TiPtAl5 [P4/mmm] was studied in PBEsol+DMFT, where its max. long-lived d moment (PM state) equals 0.231 μ_B, its highest instantaneous on-site magnetic moment of the d electrons equals 1.668 μ_B and its mass enhancement m*/m equals 1.135.

Within PBEsol+DMFT, a substitutional Re impurity at the Ge site (site 2 of 2) in hexagonal FeGe [P6/mmm, No. 191] (1/18 substitution) is found to have a max. long-lived d moment (PM state) of 1.089 μ_B and a highest instantaneous on-site magnetic moment of the d electrons of 1.948 μ_B.

Sr$_2$NiSbO$_6$ [Fm-3m, No. 225] was studied in PBEsol+DMFT, where its max. long-lived d moment (PM state) equals 0.631 μ_B, its highest instantaneous on-site magnetic moment of the d electrons equals 1.365 μ_B and its mass enhancement m*/m equals 2.340.

V$_3$SnGe$_5$ [C2, No. 5] was studied in PBEsol+DMFT, where its max. long-lived d moment (PM state) equals 0.349 μ_B, its highest instantaneous on-site magnetic moment of the d electrons equals 1.950 μ_B and its mass enhancement m*/m equals 1.339.